Within B2GP-PLYP-D3(BJ)//ωB97X-D3(BJ), the gas-phase dissociative electron attachment e⁻ + tBuCOOH → CH3C(CH2)(CH3)C(O)OH + H⁻ (parent molecule: pivalic acid) (remark: not checked against measurements) is found to have a thermodynamic energy threshold E_thr at 0 K of 3.75 eV.

The reaction Si-C + HF → Si-F + H-C of one molecule with one Si-C bond in hydrogenated amorphous silicon carbonitride (a-SiCN:H, 21 at.% H, Si46N32C26H28 cell) (at one 1.96 Å bond picked for a low transition state, with the attacked Si bonded to 1 N and 3 C, and the leaving C to 4 Si at angles of 85°, 110° and 132° to the bond, before the molecule comes) was studied in r2SCAN+rVV10 (remark: the glass is a bond-switching model), where its Bader effective charge of the Si being attacked equals 2.73 e and its net atomic charge of the leaving C from Bader analysis equals -2.64 e.

an interstitial Zn atom in amorphous hydrogenated silicon nitride, a-SiN:H, containing 20 at.% H (net charge +1, Fermi energy at midgap, cell average over ground-state sites) was studied in PBEsol on r2SCAN geometries (remark: not checked against measurements; the glass is a bond-switching model; the guest binds to a flaw of the glass in some cells), where its formation energy in the Zn-rich limit (bulk Zn reference) equals 2.05 eV and its solution energy referenced to the isolated Zn atom equals 0.47 eV.

Within r2SCAN, a Zn atom (neighbours O at 1.93, 1.94 and 1.97 Å; H at 1.69 Å; nearest metal Zn at 2.79 Å; 1.69 Å from the defect) at an O vacancy holding one H (charge +1; as H on metal; the missing O was bonded to 1 In, 1 Ga and 1 Zn; nearest metals In at 1.7 Å, Ga at 2.1 Å, Zn at 2.2 Å, Zn at 2.8 Å and Ga at 3.0 Å) in amorphous phase of InGaZnO4 (3 K/ps quench) (remark: not checked against measurements; a learned potential made the glass; without the cell's charged background, about 0.2 eV higher per unit of positive charge; with the core hole its sign may differ) is found to have a Zn 1s binding energy shift in the initial-state approximation, relative to the Zn mean in the pristine film of 0.57 eV and an initial-state Zn 1s core-level shift (CLS) from the same atom's binding energy in the pristine structure of 0.29 eV.

the conversion of Ta(NH2)Cl* to Ta(HCl)(NH)* on N-terminated ε-TaN(10-11) was studied in harmonic transition-state theory on RPBE//rev-vdW-DF2, where its 200 °C forward rate constant, log10(k/s⁻¹) equals -17.5, its 300 °C forward rate constant, log10(k/s⁻¹) equals -12.0, its 400 °C forward rate constant, log10(k/s⁻¹) equals -8.1 and its lg(k_rev/s⁻¹) at 300 °C equals 8.3.

Within PBE0-D3(BJ), gaseous Hf(NHMe)4 is found to have a permanent dipole moment of 0.38 D, a highest occupied molecular orbital (HOMO) energy of -6.10 eV, a calculated E_gap (HOMO-LUMO) of 5.79 eV, a ZPE correction to the electronic energy of 559.6 kJ/mol, a standard entropy S° at 298 K of 543 J/(mol K) and a strongest IR band position (harmonic) of 2991 1/cm.

A Zr vacancy defect in SiZr2 (I4/mcm) was studied in PBEsol + transition-state theory with r2SCAN vibrations (remark: the same calculation in r2SCAN missed its lab check on diffusion in compounds), where its log₁₀(D_d / cm² s⁻¹) of the defect itself at 300 °C, perpendicular to the c axis equals -16.1.

Ni4Sn2Sr (I4/mcm) (at the r2SCAN equilibrium geometry) was studied in PBEsol + Boltzmann transport with a constant mean free path (remark: the same calculation in r2SCAN missed its lab check), where its n_H(295 K) from the magnitude of the mean Hall coefficient equals 6.96 ×10²² cm⁻³ and its Hall mobility μ_H at 295 K per nanometer of mean free path equals 0.602 cm² V⁻¹ s⁻¹.

Within HSE06 on r2SCAN geometries, an O atom (bonded to 1 In and 3 Zn; 3.11 Å from the defect) at an O vacancy (charge +2; the missing O was bonded to 4 In; nearest metals In at 1.7 Å, In at 2.1 Å, In at 2.3 Å, In at 2.5 Å and Zn at 3.2 Å) in amorphous indium gallium zinc oxide with an atomic ratio of In:Ga:Zn = 5:1:6 (remark: such values missed their lab check; a learned potential made the glass; includes a lasting rearrangement of the glass) is found to have a ¹⁷O quadrupolar coupling constant C_Q of 3.81 MHz.

Au_W at the unstable stacking fault along the 1/2[1-11] slip path on (110) in W (Im-3m) was studied in PBEsol on r2SCAN geometries (remark: not checked against measurements; the reference site may not be converged), where its E_seg at the site nearest the fault plane, negative for binding equals -1.228 eV.

Within HSE06 ΔSCF on r2SCAN+rVV10 geometries, a surface O atom (bonded to H and Al, and to Hf of the adsorbate; donating an H bond to O; level with the adsorbate-free surface's top heavy atom; one of 2 alike) beside intact adsorbed HfCl4 on AlN (10-10) face with all top aluminum sites singly occupied by OH and all top nitrogen sites singly occupied by hydrogen (coverage 1.08 × 10¹⁴ cm⁻²) (remark: its lab check passed, but had no case like this; the surface is metastable, as it has a lower form) is found to have an O 1s binding energy (referenced to the vacuum level of the adsorbate-free surface, calibrated to one measured line) of 537.03 eV.

the Si-terminated TiSi(210) slab with TiI3 adsorbed (bulk axes b < c < a) was studied in optB88-vdW//rev-vdW-DF2 (remark: the same calculation in rev-vdW-DF2 missed its lab check on binding energies), where its harmonic-oscillator adsorption free energy at 10 Pa, 200 °C equals -2.25 eV, its harmonic-oscillator adsorption free energy at 10 Pa, 300 °C equals -1.96 eV and its harmonic-oscillator adsorption free energy at 10 Pa, 400 °C equals -1.67 eV.

A C atom (bonded to H, O and 2 C) of intact adsorbed AlMe2(OiPr) on Mo(110)-(2×1) with 0.5 ML of O in threefold hollow sites (coverage 0.89 × 10¹⁴ cm⁻²) was studied in PBEsol ΔSCF on r2SCAN+rVV10 geometries (remark: not checked against measurements; at best metastable, as a reacted form is lower), where its core-level C 1s binding-energy shift (relative to C bonded to H, O and 2 C in gaseous AlMe2(OiPr), after adding the adsorbate-free surface's work function) equals -0.69 eV.

Within r2SCAN+rVV10, single Ti atom on unsupported 1H-phase WS2 monolayer with a pore left by removing one W and its full shell of six S (adsorbed state, relaxed) (remark: this method missed its lab check) is found to have an out-of-plane distance from the centre plane of the sheet of 0.45 Å.

[Fe(C2H7NO)(H2O)5]³⁺ dissolved in water (octahedral, sextet, ligand bound by 1 alcohol O, protonated at amine N; ligand, in any protonation state: ethanolamine) was studied in B3LYP-D4/C-PCM with no outer waters, where its oxygen–hydrogen bond length for the most positive hydrogen equals 0.972 Å, its zero-point energy correction equals 597.4 kJ/mol and its coordination number of Fe equals 6.

the gas-phase dissociative ionization e⁻ + InCl2(OMe) → InCl(OMe) + Cl⁺ + 2 e⁻ was studied in PBE0-D3(BJ)//ωB97X-D3(BJ) (remark: not checked against measurements), where its thermodynamic energy threshold E_thr at 0 K equals 16.59 eV.

Within binary-encounter-Bethe (BEB) theory on Hartree-Fock orbitals with an ωB97M-V threshold, gaseous Co(SiH3)(CO)3 (name: tricarbonyl(silyl)cobalt) (remark: not checked against measurements; its ionization threshold is unsure; Hartree-Fock's electronic state may differ from DFT's) is found to have a peak value of the total electron ionisation cross-section Q_ion of 14.1 Å² and a peak position of the electron-impact ionization cross section of 96 eV.

Within LDA, a parallel bilayer of WS2 on MoS2 in AbA CaC stacking (sites lettered from the bottom, anions in capitals, strained to a common lattice) (remark: not checked against measurements) is found to have a valence band edge referenced to the upper vacuum level of -5.486 eV and a conduction band edge with respect to the vacuum level above the slab of -4.234 eV.

Within r2SCAN, vacancy-mediated Co diffusion in Al3Ti (I4/mmm) (on the Al sublattice, in a pair with one Al vacancy) is found to have a net Bader charge of the Co atom in the transition state of -0.82 e, a Co magnetic moment at the saddle point of 1.77 μB, a relaxation volume at the saddle point of -6.1 Å3, a shortest Co–Al separation in the transition-state geometry of 2.54 Å and a shortest Co–Ti separation in the transition-state geometry of 2.59 Å.

Within HSE06, interstitial Cu in diamond cubic Si (Fd-3m) (with the pure elements as reservoirs) (remark: a lower state may be missing; not checked against measurements) is found to have a formation energy for E_F in the middle of the band gap of 1.33 eV, a stable charge state q at midgap E_F of 1 e, an energy of formation for net charge +1 with the electron chemical potential at the VBM of 0.76 eV and an energy of formation for net charge 0 with the electron chemical potential at the VBM of 1.79 eV.

The reaction [C2H3O2]* + WF6 → F* + [C2H3O2]WF5 at a full inhibitor layer of acetic acid (bound by AcOH + NH2* → C2H3O2* + NH3; 4.3 per nm²), less one molecule per cell, on amorphous Si3N4 with 4.3 NH2 and 4.3 NH per nm² (1.16 nm² cell, gas at 10 Pa) was studied in transition-state theory on HSE06-D3(BJ)//r2SCAN+rVV10 (remark: not checked against measurements; a higher saddle may lie on the way; an unconfirmed saddle; its edge-sharing tetrahedra may be unusually reactive; one patch of a glass that a learned potential made; the slab has a lower form; with estimated vibrations), where its common logarithm of the forward reaction rate coefficient (per second, from the adsorbed state) at 400 °C equals 0.0.

Within LAK on r2SCAN geometries, an In atom (bonded to 6 O at 2.10 to 2.48 Å) in amorphous In-Ga-O with In:Ga = 3:1 (defect-free quenched configuration #2) (remark: such values missed their lab check, which had only other elements; a learned potential made the glass) is found to have a ¹¹⁵In NMR quadrupolar coupling parameter C_Q of 225 MHz.

the gas-phase dissociative electron attachment e⁻ + Mg(OMe)2 → Mg(OMe) + OCH3⁻ was studied in CCSD(T)//ωB97X-D3(BJ) (remark: not checked against measurements), where its thermodynamic energy threshold E_thr at 0 K equals 2.63 eV.

Within ωB97M(2)//PBE0-D3(BJ), the gas-phase reaction [CdI2]2 → 2 CdI2 (remark: not checked against measurements) is found to have a 298 K dissociation enthalpy of 83.8 kJ/mol.